Calculated properties

At the r²SCAN+rVV10 with HSE06 band edges level, the 1L molybdenum diselenide/tantalum nitride (100) interface (remark: this method failed a lab check: a barrier's change between two contacts, against spectra) shows a Schottky barrier to the conduction band of 0.498 eV and a Schottky barrier to the valence band of 1.31 eV.